Computed values

PET-OMat-S (machine-learned potential) run on NaHgPS4 (I-4) finished: average volume per atom = 27.9 Å³/atom